{"formula": "amorphous In-Ga-Zn-O (In:Ga:Zn = 2:3:1)", "case": "O atom (bonded to 1 In, 1 Ga and 1 Zn; 2.86 Å from the defect) at an O vacancy holding one H (charge -1; as H on metal; the missing O was bonded to 2 In, 1 Ga and 1 Zn; nearest metals In at 2.1 Å, Zn at 2.1 Å, Ga at 2.3 Å, In at 2.9 Å and Ga at 3.4 Å)", "xc": "LAK on r2SCAN geometries", "remark": "such values missed their lab check; a learned potential made the glass; it may ionize in a larger cell; metals trap two of the electrons, and in HSE06 such forms are almost never as stable as charge +1", "quadrupole coupling C_Q of ¹⁷O [MHz]": 3.79}
{"formula": "amorphous Ga-Zn oxide (Ga:Zn = 1:2)", "case": "O atom (bonded to 1 Ga and 2 Zn; 1.56 Å from the defect) at interstitial H (charge +1; as a hydroxyl; nearest metals Zn at 2.3 Å, Zn at 2.5 Å, Ga at 2.6 Å, Zn at 2.8 Å and Zn at 2.9 Å)", "xc": "r2SCAN", "remark": "such values missed their lab check; a learned potential made the glass", "quadrupole coupling C_Q of ¹⁷O [MHz]": 3.33, "field-gradient asymmetry η": 0.41}